First-principles data

Bi$_{2}$Al$_{4}$O$_{9}$ (Pbam), Bi antisite on the Al site, 4e site (0, 0, 0.26) by r2SCAN with HSE06 band edges (remark: further charges may be stable) -> zero-phonon line for electron capture in charge state +2 2.05 eV